Q: What does HISS give for Cd3MoN4 (space group #31) (remark: doubtful)?
A: The hole mass (harmonic mean over directions) is 1.234 m_e.

Task: estimate the r2SCAN+rVV10 result for Ca4NBiTe (space group Cmcm).
Answer: hole mass (harmonic mean over directions) 0.266 m_e

Q: What does PBEsol give for K2HgSiS3Se (space group #8) (remark: doubtful)?
A: The hole mass (harmonic mean over directions) is 1.287 m_e.

Q: What does PBEsol give for CsAlTe2 (space group #40) (remark: doubtful)?
A: The hole mass (harmonic mean over directions) is 1.012 m_e.

Task: estimate the PBEsol result for Pb4CdS3Se2 (space group #160).
Answer: hole mass (harmonic mean over directions) 0.201 m_e

Q: What does PBEsol give for Mg3Cd2ZnTe6 (space group #115)?
A: The hole mass (harmonic mean over directions) is 0.296 m_e, the shear modulus (Hill average) is 13.68 GPa, the Young's modulus (Hill average) is 36.81 GPa, the elastic constant C11 is 62.44 GPa and the elastic constant C12 is 22.90 GPa.

Task: estimate the HLE17 result for Ba2AlGeP (space group #11) (remark: doubtful: the gap is so narrow that the bands may be inverted).
Answer: hole mass (harmonic mean over directions) 0.248 m_e

Task: estimate the AK13 result for SnPbSSe (space group #8).
Answer: hole mass (harmonic mean over directions) 0.205 m_e